NbS₂, 2D slab, untwisted bilayer, S facing a hollow of the other layer
functional: DFT-LDA
density of states within about 0.2 eV of the Fermi level: 0.845 states/eV per atom
binding energy of the two layers: 0.370 J/m²

FeI₂, 2D slab, two monolayers in the same orientation, iodine above iron
functional: r²SCAN
density of states within about 0.2 eV of the Fermi level: 0.892 states/eV per atom
spin polarisation near the Fermi level: -100 %
largest spin moment on one atom: 3.504 μB